DFT results

* 3C-SiC (F-43m) with Se on 6.25% of the C sites (3.0×10²¹ cm⁻³), periodic array of neutral dopants, at the undoped r2SCAN lattice, no spin-orbit coupling: TASK on r2SCAN geometries (remark: the same calculation in HSE06 missed its lab check) optical m* for n-type carriers 0.425 m0, bare plasma frequency ω$_p$ 4.43 eV
* cubic BN (F-43m) with Sn at 6.25% of the B positions and a dopant density of 5.3 × 10²¹ /cm³, periodic dopants in charge state q = 0, undoped lattice parameters from r2SCAN, w/o SOC: HSE06 on r2SCAN geometries (remark: this method missed its lab check) optical m* for n-type carriers 0.531 m0, bare plasma frequency ω$_p$ 3.72 eV
* Si-substituted BP (F-43m, B-site dopant fraction 6.25%, dopant concentration 2.7×10²¹ cm⁻³), periodic dopants in charge state q = 0, undoped lattice parameters from r2SCAN, w/o SOC: HSE06 on r2SCAN geometries (remark: this method missed its lab check) optical m* for n-type carriers 0.429 m0, bare plasma frequency ω$_p$ 2.93 eV
* rutile GeO$_2$ (P42/mnm) with Sb/(Sb+Ge) = 4.17% (1.5×10²¹ cm⁻³), periodic dopants in charge state q = 0, undoped lattice parameters from r2SCAN, w/o SOC: TASK on r2SCAN geometries (remark: the same calculation in HSE06 missed its lab check) optical m* for n-type carriers 0.486 m0, bare plasma frequency ω$_p$ 2.06 eV